Computed values

compound	symmetry	system	functional	remark	result
CH3-terminated α-cristobalite SiO2(101) (4.9 Si-CH3/nm²)	-	F atom (in C4F6; bonded to C; F-C 1.31 Å; one of 3 alike) of reacted hexafluorobutadiene (turned into C5H3F6 (with CH3 from the slab, on Si)), surface coverage 0.61 nm⁻²	HSE06 ΔSCF on r2SCAN+rVV10 geometries	not checked against measurements; other products may be lower	core-level F 1s binding-energy shift (relative to F bonded to C in gaseous C4F6, 1.31 Å from its heavy neighbour) -1.47 eV
Ba-substituted polar orthorhombic Hf0.5Zr0.5O2 with Ba on 3.12% of cation sites and 1.56% of the O sites vacant to compensate it	-	single-domain (111) epitaxial film at 0% in-plane biaxial strain, single Zr16Hf15BaO63 SQS, 1 ∥ long axis, 3 ∥ polarization defined relative to the fluorite phase	r2SCAN meta-GGA	not checked against measurements	elastic constant C44 88 GPa; elastic constant C55 81 GPa; elastic constant C66 115 GPa
a-InGaZnO4 (cooling rate 3 K/ps)	-	O atom (bonded to 2 In and 2 Zn; 2.95 Å from the defect) at interstitial H (charge +1; as a hydroxyl; nearest metals Zn at 2.4 Å, Zn at 2.4 Å, In at 2.6 Å, Zn at 2.7 Å and In at 2.9 Å)	r2SCAN meta-GGA	such values missed their lab check; a learned potential made the glass	quadrupole coupling C_Q of ¹⁷O 2.76 MHz; field-gradient asymmetry η 0.48
rupture of the Si–N bond of Si(NH2)3-NH2 (a molecular model of silicon nitride) by the OH⁻ anion together with the N(CH3)4⁺ cation in water	-	3 extra explicit H2O, [preassociated etchant] = 1 M, associative mechanism	ωB97M-V/SMD//B3LYP-D4	this method missed its lab check	electronic energy of the product complex relative to the separated reactants -103.7 kJ/mol
3-layer WS2 with AbA BcB CaC stacking	-	stacking listed bottom to top, anions in uppercase	DFT-LDA	not checked against measurements	mean electrostatic potential at layer 2's atoms minus layer 1's (from the bottom) -66.6 mV; mean electrostatic potential at layer 3's atoms minus layer 2's (from the bottom) -90.9 mV
monoclinic hafnium(IV) oxide	P2_1/c	substitutional titanium on the hafnium site (Ti_Hf), minimum-energy configuration at every charge state	DD-r2SCAN	the supercell may bias an open shell's anisotropy; not checked against measurements	lowest principal value of the elastic dipole (positive if it expands the crystal) (charge +1, Fermi level at the valence band top) -11.8 eV; middle principal value of the elastic dipole (positive if it expands the crystal) (charge +1, Fermi level at the valence band top) -6.1 eV; highest principal value of the elastic dipole (positive if it expands the crystal) (charge +1, Fermi level at the valence band top) -4.3 eV
gas-phase reaction Nb(NtBu)H(NEt2)2 → Nb(NtBu)(NEt2) + HNEt2	-	-	transition-state theory on ωB97M(2)//PBE0-D3(BJ)	not checked against measurements; the saddle lies below the separated products; a ground state's spin is unsure; the products need a change of spin	log10 of the high-pressure rate constant in s⁻¹ (200 °C) -14.3; log10 of the high-pressure rate constant in s⁻¹ (300 °C) -8.2; log10 of the high-pressure rate constant in s⁻¹ (400 °C) -3.9
Ga2O3 in the amorphous phase	-	Ga atom (bonded to 5 O; 3.77 Å from the defect) at interstitial H (charge -1; as a hydroxyl; nearest metals Ga at 2.0 Å, Ga at 2.5 Å, Ga at 2.5 Å, Ga at 3.1 Å and Ga at 3.7 Å)	r2SCAN meta-GGA	such values missed their lab check; a learned potential made the glass; metals trap two of the electrons, and in HSE06 such forms are almost never as stable as charge +1; the sign means little, as η is near 1	quadrupole coupling C_Q of ⁷¹Ga -17.8 MHz; field-gradient asymmetry η 0.92
cod adlayer on Rh(111)	-	1.57 nm² cell, cod: 1,5-cyclooctadiene	rev-vdW-DF2	not checked against measurements	mean adsorption energy per adsorbate (negative if bound) (0.6 per nm²) -2.14 eV; mean adsorption energy per adsorbate (negative if bound) (1.3 per nm²) -2.02 eV; mean adsorption energy per adsorbate (negative if bound) (1.9 per nm²) -1.95 eV; mean adsorption energy per adsorbate (negative if bound) (2.5 per nm²) -1.71 eV; mean adsorption energy per adsorbate (negative if bound) (3.2 per nm²) -1.60 eV
initially bare Si(100), with buckled dimers (p(2×2)), after adsorbing 10.2 Cl per nm²	-	reaction HCl(g) → Cl(surface) + 1/2 H2(g), 1.18 nm² cell	rev-vdW-DF2//r2SCAN+rVV10	r2SCAN+rVV10 missed its lab check on metals; a rebuilt layer, which a real surface needn't reach	mean reaction energy (from zero up to this coverage) -1.32 eV
Mo(110) with adsorbed CH3CN	-	-	detailed balance with unit sticking on rev-vdW-DF2	this method missed its lab check on binding energies	log10 of the desorption rate constant in s⁻¹ (200 °C) -16.6; log10 of the desorption rate constant in s⁻¹ (300 °C) -10.7; log10 of the desorption rate constant in s⁻¹ (400 °C) -6.6
amorphous In-Ga-Zn-O (In:Ga:Zn = 5:1:3)	-	O atom (bonded to 1 Ga and 2 Zn; 3.34 Å from the defect) at an O vacancy (charge +2; the missing O was bonded to 1 In, 1 Ga and 2 Zn; nearest metals Zn at 2.0 Å, Zn at 2.3 Å, In at 2.6 Å, Ga at 2.9 Å and Ga at 3.2 Å)	r2SCAN meta-GGA	such values missed their lab check; a learned potential made the glass; includes a lasting rearrangement of the glass	quadrupole coupling C_Q of ¹⁷O 3.59 MHz; field-gradient asymmetry η 0.61
gas-phase dissociation SnCl3(NMe2)⁻ → SnCl3⁻ + NMe2	-	-	ωB97M-V//ωB97X-D3(BJ)	not checked against measurements	dissociation energy at 0 K 0.38 eV
Ni(111) with adsorbed C2	-	-	rev-vdW-DF2	this method missed its lab check	formation energy (against CH4(g) and H2(g)) 3.58 eV
ligand dissociation step Ir(hfac)(CO)(a) → Ir(CO)(a) + hfac(a) at the (211) face of Ir	-	hfac: hexafluoroacetylacetonate	harmonic transition-state theory on optB88-vdW//rev-vdW-DF2	the same calculation in rev-vdW-DF2 missed its lab check on barriers; no saddle was found on the path	log10 of the forward rate constant in s⁻¹ (200 °C) 11.9; log10 of the forward rate constant in s⁻¹ (300 °C) 12.4; log10 of the forward rate constant in s⁻¹ (400 °C) 12.7; log10 of the backward rate constant in s⁻¹ (300 °C, per site at unit coverages) 9.0
formation of CoH(SiH3)Cl2 from CoCl2 and SiH4 by gas-phase oxidative addition	-	-	CCSD(T)//ωB97X-D3(BJ)	the same calculation in ωB97M-V missed its lab check on activation energies; a large T1 diagnostic; a lower saddle may exist; part of the path wasn't followed, so the barrier may be higher; its basis overbinds saddles with such heavy atoms, so the barrier is probably too low	transition-state enthalpy at 298 K (relative to the separated reactants, sextet path) 367.4 kJ/mol
sublimation 1/2 Al2(tBu)4(CH5N2)2(s) → AlC9H23N2(g) (CH5N2 has SMILES C[N-]N)	-	molecular crystal, P21/c, Z = 2 (primitive cell), ordered model of the disordered structure	r2SCAN-D4//rev-vdW-DF2	the same calculation in rev-vdW-DF2 missed its lab check on differences between like compounds	static sublimation energy (no vibrations) 160.8 kJ/mol; sublimation enthalpy at 298 K (estimated as the static energy minus 2RT) 155.8 kJ/mol
the aqueous equilibrium [Cd(H2O)7]²⁺ + C2H8N2 ⇌ [Cd(C2H8N2)(H2O)4]²⁺ + 3 H2O	-	ligand, in any protonation state: ethylenediamine	r2SCAN-D4/SMD//B3LYP-D4 with 12 explicit outer waters	the same calculation in ωB97M-V/SMD missed its lab check; the method's mean absolute error on like measurements is 1.9 log units; a structure keeps a stray imaginary mode	log10 of the binding constant at 25 °C 7.9
amorphous In-Zn mixed oxide with a molar In-to-Zn ratio of 1:3	-	Zn atom (neighbours O at 1.98, 1.98 and 2.06 Å; H at 1.64 Å; nearest metal Zn at 2.88 Å; 1.64 Å from the defect) at an O vacancy holding two H (charge 0; as two H on metals; the missing O was bonded to 1 In and 3 Zn; nearest metals Zn at 2.1 Å, Zn at 2.1 Å, Zn at 2.3 Å, In at 2.3 Å and Zn at 3.2 Å)	r2SCAN meta-GGA	not checked against measurements; a learned potential made the glass; with the core hole its sign may differ	initial-state Zn 1s binding-energy shift (relative to its element's mean in the defect-free film) 0.66 eV; initial-state Zn 1s binding-energy shift (relative to the same atom without the defect) 0.54 eV
SiBr3I/Mo3Si(110) (Si-terminated)	-	-	RPBE//rev-vdW-DF2	the same calculation in rev-vdW-DF2 missed its lab check	adsorption energy (negative if bound) 0.27 eV; formation energy (against HBr(g), SiH4(g), HI(g) and H2(g)) -2.28 eV
reaction in water of the NH2O⁻ anion with the silicon nitride model compound Si(NHSiH3)3-NH2 to break the Si–N bond	-	1 M etchant, 3 more waters treated explicitly, associative channel	r2SCAN-D4/SMD//B3LYP-D4	this method missed its lab check	Gibbs energy of the third intermediate relative to the separated reactants (adduct, 25 °C) 37.5 kJ/mol; Gibbs energy of the fourth transition state relative to the separated reactants (Si-N breaks, 25 °C) 39.7 kJ/mol; Gibbs energy of the product complex relative to the separated reactants (25 °C) -33.0 kJ/mol
the gas-phase dissociative electron attachment e⁻ + PMe2(NHtBu) → PMe(NHtBu)⁻ + CH3	-	-	ωB97M-V//ωB97X-D3(BJ)	not checked against measurements	thermochemical threshold energy at 0 K 2.50 eV
amorphous Al2O3 surface bearing 7.2 OH groups per nm²	-	inhibitor layer of (tert-butyl)(dimethylamino)dimethylsilane (bound by SiMe2(tBu)(NMe2) + H* → SiC6H15* + C2H7N), slab cell with a surface area of 1.11 nm²	rev-vdW-DF2//r2SCAN+rVV10	r2SCAN+rVV10 missed its lab check on layers' densities and losses; one patch of a glass that a learned potential made; the slab has a lower form; this layer may not form	saturation coverage (until sites run out or further molecules gain over 0.6 eV less than the first) 1.8 molecules per nm²
gas-phase InH2F fragmenting into InH2 and atomic fluorine	-	-	PBE0-D3(BJ)//ωB97X-D3(BJ)	not checked against measurements	bond dissociation energy at 0 K 4.93 eV
bixbyite-type In2O3(111) prefluorinated with 3.4 F/nm² in bridge sites, after uptake of 1.1 HF/nm²	-	A = 1.78 nm² per surface cell	RPBE//r2SCAN+rVV10	a rebuilt layer, which a real surface needn't reach	shift of the vacuum level from the unmodified surface (against the potential deep in the slab) -0.03 eV
the reaction SiHCl2* → SiCl2* + H* on Co/Si-terminated CoSi(100)	-	-	optB88-vdW//rev-vdW-DF2	the same calculation in rev-vdW-DF2 missed its lab check; the top lies below the separated reactants or products	activation barrier from the adsorbed reactant 0.20 eV
clean GaN(10-10)	-	band of the O-H stretch of OH bonded to Ga (one mode per cell) at the reacting site after the step H2O(g) → OH* + H* (at two bonded surface atoms (bare Ga and bare N)), A_cell = 1.3 nm²	r2SCAN+rVV10	not checked against measurements; the product may have lower forms	infrared intensity (per cell, field normal to the surface) 1.0 km/mol
gas-phase dissociative ionization e⁻ + ZrMe3 → ZrMe2⁺ + CH3 + 2 e⁻	-	-	PBE0-D3(BJ)//ωB97X-D3(BJ)	not checked against measurements	thermochemical threshold energy at 0 K 9.29 eV
ruthenium monoaluminide	Pm-3m	under equibiaxial tensile strain in the (111) plane, relaxed along the normal	RPBE	-	mean in-plane true stress (at 0.8% biaxial strain) 3.07 GPa; mean in-plane true stress (at 2% biaxial strain) 7.37 GPa; mean in-plane true stress (at 4% biaxial strain) 13.7 GPa; mean in-plane true stress (at 6% biaxial strain) 18.9 GPa; mean in-plane true stress (at 8% biaxial strain) 23.1 GPa
gaseous Rh(OH)3⁺	-	doublet, cation of: trihydroxorhodium	ωB97X-D3(BJ)	-	zero-point energy 1.168 eV; lowest harmonic wavenumber 199 cm-1; highest harmonic wavenumber 3722 cm-1
wurtzite Al0.796Sc0.204N, 180° domain wall, (21-30) wall plane	-	kinked IDB*, kink spacing 2½ cells, migrating by kink motion, single random configuration of 216 sites	HSE06 on r2SCAN+rVV10 geometries	not checked against measurements	wall energy 219 mJ/m²
gas-phase ion-pair formation e⁻ + AlF3(NHMe2) → AlF3⁻ + HNMe2⁺ + e⁻	-	-	ωB97M-V//ωB97X-D3(BJ)	not checked against measurements	thermochemical threshold energy at 0 K 9.28 eV